| compound | symmetry | method | remark | Debye temperature from elastic constants [K] |
|---|---|---|---|---|
| aluminium monoxycarbide (Al2CO) | #166 | vdW-DF | - | 904.1 |
| AcScTeO6 | #149 | PBEsol | - | 390.4 |
| SbScO3 | #160 | r2SCAN | - | 374.1 |
| LiSr2AgSb2 | #187 | PBEsol | - | 259.6 |
| Au2AgIn | #119 | PBEsol | - | 175.4 |
| HfNb3S6 | #148 | PBEsol | - | 354.4 |
| Ga4AlAs5 | #44 | GFN1-xTB (tight binding) | - | 283.6 |
| Nb2ReZn | #123 | HSEsol | - | 344.4 |
| Li4AuNI2 | #71 | PBEsol | - | 214.3 |
| NaCd2AlS4 | #121 | vdW-DF3-opt2 | - | 236.8 |
| orthorhombic indium orthovanadate | - | r2SCAN | - | 434.7 |
| Al4As3Sb | #25 | PET-OMAD-S (machine-learned potential) | - | 338.0 |
| K2Sn2Se5O | #1 | PBEsol | doubtful: it relaxed to a cell whose proportions differ from the given one's by over 8% | 138.4 |
| SrCaAu2As2 | #44 | PBEsol | - | 236.2 |
| Na2KAt3 | #164 | PBEsol | - | 114.1 |
| BaCdOPo | #186 | vdW-DF2 | - | 167.6 |
| TiSi2C3 | #186 | PBEsol | - | 725.9 |
| LaSnP2 | #123 | PBEsol | - | 269.1 |
| Ba3Sn2PbO9 | #164 | PBEsol | - | 451.9 |
| CoCu2Al3 | #12 | MACE-MPA-0 (machine-learned potential) | - | 430.7 |
| BeZnS2 | #31 | PET-OMat-S+D3(BJ) (machine-learned potential) | - | 479.5 |
| Ba2N2Cl | C2/c | PET-OMAD-S (machine-learned potential) | - | 236.5 |
| Lu2C3N6 | #12 | r2SCAN | - | 429.2 |
| RbKO2 | #15 | MACE-MPA-0 (machine-learned potential) | - | 228.8 |
| CaGa2Te4 | #66 | PBEsol | - | 190.4 |
| WC-type molybdenum mononitride | - | r2SCAN | - | 687.3 |
| SrCaPtAl | #160 | PBEsol | - | 138.3 |
| CaCuAl | #139 | PET-OMat-S (machine-learned potential) | - | 338.0 |
| MgHgZn2Se4 | P3m1 | PBEsol | - | 209.1 |
| Mg2CdHgTe4 | P3m1 | PBEsol | - | 157.0 |
| VCu3 | Pm-3m | PBEsol | - | 363.1 |
| Sc2Ga2InN5 | #71 | PBE0 | - | 682.6 |